We ran r²SCAN on Ba2TmCu3O6 (P4/mmm) and found that its C11 is 246 GPa, its C12 is 115 GPa, its C13 is 53.1 GPa, its C33 is 118 GPa, its C44 is 27.1 GPa and its C66 is 90.0 GPa.